First-principles data

Fe9PtPd2 [Cmmm, orthorhombic] was studied in EAM (force field), where its lowest optical phonon at the zone centre (negative if imaginary) equals 58.59 cm⁻¹.

TiSnS4 [P-3m1, trigonal] (+2.4% biaxial strain in the (0001) plane, other dimensions held) was studied in PBE+D3(BJ), where its lowest optical phonon at the zone centre (negative if imaginary) equals 26.17 cm⁻¹.

SrAg2Sn2 [I4/mmm, tetragonal] was studied in revPBE, where its energy of formation equals -0.4 eV per atom.

tetragonal barium peroxide (+3% uniaxial strain along [110], other dimensions held) was studied in PBE, where its mean electron mass equals 0.60 electron masses.

Within PBEsol, ordered Si0.625Ge0.375 [P-43m, cubic] is found to have an energy of formation of 0.0 eV per atom.

Ga2NP [Pmc21, orthorhombic] was studied in PBE, where its volume equals 16 Å³ per atom.

Within WC, CaF2-type cobalt disilicide (-1.2% biaxial strain in the (001) plane) is found to have a density of states within about 0.2 eV of the Fermi level of 0.347 states/eV per atom and a mean Fermi velocity of 7.357 10⁵ m/s.

Within PBE+D3(BJ), Cd2SSe [P3m1] (+2.25% biaxial strain in the (11-20) plane) is found to have a hole mass (harmonic mean over directions) of 0.309 m_e.

PtNi2 [P2/m] (+1% biaxial strain in the (001) plane) was studied in EAM (force field), where its volume equals 12 Å³ per atom.

HgSnS2 [P-6m2, hexagonal] was studied in PBE (remark: doubtful: it includes the strain energy of another functional's geometry), where its energy of formation equals -0.1 eV per atom.

Within PBEsol, BaPO3 [P21/c, monoclinic] (+3% uniaxial strain along [100]) is found to have a lattice constant a of 6.365 Å, a lattice constant b of 6.735 Å, a lattice constant c of 10.02 Å, a density of 4.065 g/cm³, a mean distance to the nearest neighbour of 1.773 Å and a shortest distance from Ba to its first shell of neighbours of 2.693 Å.

crednerite CuMnO2 was studied in PBEsol (remark: not the ground state; doubtful), where its density of states within about 0.2 eV of the Fermi level equals 0.108 states/eV per atom and its spin polarisation near the Fermi level equals 38.79 %.

Within PBEsol, Pt3NiGeSi3 [Pm, monoclinic] (+3% uniaxial strain along [001]) is found to have a volume of 15 Å³ per atom.

Within BLYP, Nb4Pt3P8 [P-4m2] (remark: doubtful: it includes the strain energy of another functional's geometry) is found to have an energy of formation of -0.3 eV per atom.

Sn2Si2SO7 [Cm, monoclinic] was studied in LDA (remark: doubtful: it includes the strain energy of another functional's geometry), where its energy of formation equals -2.1 eV per atom.

Cs2HgTe [Fm-3m, cubic] was studied in PET-OMAD-S+D3(BJ) (machine-learned potential), where its volume equals 39 Å³ per atom.